{"formula": "Zn3Mo2O9", "sg": "P21/m", "case": "Ag substituting for Zn (site 3 of 3), 1 in 6", "xc": "r²SCAN", "net spin magnetic moment per cell [Bohr magnetons]": 1, "maximum spin magnetic moment on a single atom [Bohr magnetons]": 0.482}
{"formula": "ReO3-type WO3", "case": "Ga on the W site (Ga(W)), 1 of 8 replaced", "xc": "r2SCAN+rVV10", "remark": "doubtful", "net spin magnetic moment per cell [Bohr magnetons]": 3, "maximum spin magnetic moment on a single atom [Bohr magnetons]": 0.301}
{"formula": "ZnRuMn2N", "sg": "No. 123", "case": "Co on the Zn site (Co(Zn)), 1 of 8 replaced", "xc": "HISS", "net spin magnetic moment per cell [Bohr magnetons]": 5.315, "maximum spin magnetic moment on a single atom [Bohr magnetons]": 3.538}
{"formula": "RuSe2", "sg": "Pa-3", "case": "neutral Ru-on-Se antisite, 24-atom cell", "xc": "r²SCAN", "net spin magnetic moment per cell [Bohr magnetons]": 2, "maximum spin magnetic moment on a single atom [Bohr magnetons]": 1.252}
{"formula": "Zn3GaAlN4", "sg": "Cc", "case": "neutral N vacancy (site 1 of 4), 36-atom cell", "xc": "r²SCAN", "net spin magnetic moment per cell [Bohr magnetons]": 1, "maximum spin magnetic moment on a single atom [Bohr magnetons]": 0.044}
{"formula": "MgZnSiO4", "sg": "C2/m", "case": "B substituting for Si, 1 in 4", "xc": "WC", "net spin magnetic moment per cell [Bohr magnetons]": 1, "maximum spin magnetic moment on a single atom [Bohr magnetons]": 0.276}
{"formula": "SnSrO3", "sg": "No. 20", "case": "neutral Sr-site vacancy (V(Sr)) (5-fold site), supercell size: 40 atoms", "xc": "LDA", "net spin magnetic moment per cell [Bohr magnetons]": 1.999, "maximum spin magnetic moment on a single atom [Bohr magnetons]": 0.423}
{"formula": "TiCaF6", "sg": "No. 225", "case": "O on the F site (O(F)), 1 of 24 replaced", "xc": "SOGGA", "net spin magnetic moment per cell [Bohr magnetons]": 1, "maximum spin magnetic moment on a single atom [Bohr magnetons]": 0.716}
{"formula": "NiTeO4", "sg": "No. 2", "case": "neutral O-site vacancy (V(O)) (next to 2 Ni and 1 Te), supercell size: 36 atoms", "xc": "HLE17", "net spin magnetic moment per cell [Bohr magnetons]": 2.002, "maximum spin magnetic moment on a single atom [Bohr magnetons]": 1.603}
{"formula": "In5AlN5As", "sg": "P3m1", "case": "Ge substituting for Al, 1 in 4", "xc": "r2SCAN+rVV10", "remark": "doubtful: the moment doesn't fit the electron count, so bands are partly filled on this k-mesh", "net spin magnetic moment per cell [Bohr magnetons]": 0.778, "maximum spin magnetic moment on a single atom [Bohr magnetons]": 0.137}
{"formula": "CaMgTi2O6", "sg": "R3", "case": "Cu substituting for Mg, 1 in 4", "xc": "LDA", "net spin magnetic moment per cell [Bohr magnetons]": 1, "maximum spin magnetic moment on a single atom [Bohr magnetons]": 0.585}
{"formula": "weberite GaNiNa2F7", "case": "Pb on the Na site (Pb(Na)) (site 1 of 2), 1 of 8 replaced", "xc": "N12", "remark": "not the ground state", "net spin magnetic moment per cell [Bohr magnetons]": 7, "maximum spin magnetic moment on a single atom [Bohr magnetons]": 1.512}
{"formula": "HfZnMgO4", "sg": "No. 74", "case": "neutral Mg on the Hf site (Mg(Hf)), supercell size: 28 atoms", "xc": "GGA-PBEsol", "remark": "doubtful: the moment doesn't fit the electron count, so bands are partly filled on this k-mesh", "net spin magnetic moment per cell [Bohr magnetons]": 1.16, "maximum spin magnetic moment on a single atom [Bohr magnetons]": 0.157}
{"formula": "VZrO4", "sg": "No. 13", "case": "neutral O-site vacancy (v(O)) (3-fold site), supercell size: 24 atoms", "xc": "PBEsol+U", "net spin magnetic moment per cell [Bohr magnetons]": 6, "maximum spin magnetic moment on a single atom [Bohr magnetons]": 1.858}
{"formula": "HfV2MoO10", "sg": "Pmn21", "case": "Sn substituting for V (site 2 of 2), 1 in 4", "xc": "GGA-PBEsol", "net spin magnetic moment per cell [Bohr magnetons]": 1, "maximum spin magnetic moment on a single atom [Bohr magnetons]": 0.240}
{"formula": "Hf2PbBaO6", "sg": "No. 38", "case": "Ga on the Pb site (Ga(Pb)), 1 of 4 replaced", "xc": "Hartree-Fock", "net spin magnetic moment per cell [Bohr magnetons]": 1, "maximum spin magnetic moment on a single atom [Bohr magnetons]": 0.226}